r2SCAN+rVV10 gives an In atom (bonded to 3 I, and to 3 O of the surface) of intact adsorbed InI3 on hydroxylated α-Al2O3(0001) surface with 15.3 bridging OH groups per nm² (coverage 0.73 per nm²) a shortest bond length In-I of 2.78 Å, a longest bond length In-I of 2.84 Å, a shortest bond length In-O (to the surface) of 2.30 Å, a longest bond length In-O (to the surface) of 2.34 Å and a height above the adsorbate-free surface's top heavy atom of 1.8 Å.